Computed values

GGA-PBEsol predicts that an (010)-oriented 180° domain boundary in polar orthorhombic HfO2, space group Pca2_1 (with the tetragonal pattern reversed and the polar layers in register, which is locally Pbca, strained across the polar axis by 0% along a and -3% along b) (remark: not checked against measurements; a lower form on the path isn't counted) has a wall energy of -69.6 mJ/m² and a coherent wall-motion barrier per step with O passing through the cation plane of 183.2 mJ/m².